Calculations on Sn on Ga's site with added H near the interface of amorphous HfO2 on amorphous InGa3Zn2O8 (1.2 Å into the amorphous InGa3Zn2O8 from interface 1) with r2SCAN (remark: one site in one model; shallow levels aren't counted; includes a wider rearrangement of the stack) yield a stable charge across the gap of amorphous InGa3Zn2O8 of 2 e.
With r2SCAN, we obtain for Ga_i point defect near the interface of a-Al₂O₃ on a-InGa₃Zn₂O₈ (6.7 Å into the amorphous InGa3Zn2O8 from interface 1, bonded to 5 O at charge +3) (remark: one site in one model; shallow levels aren't counted; includes a wider rearrangement of the stack; the defect moves or rebonds away from this site) a stable charge across the gap of amorphous InGa3Zn2O8 of 3 e.